Cs2Rb4Au2O (space group I4/mmm); DFT (r2SCAN); imaginary part of the interband dielectric function at 0.5 eV 10; imaginary part of the interband dielectric function at 0.75 eV 11; imaginary part of the interband dielectric function at 1 eV 4.4; imaginary part of the interband dielectric function at 1.25 eV 3.1; imaginary part of the interband dielectric function at 1.5 eV 1.7; imaginary part of the interband dielectric function at 2 eV 0.14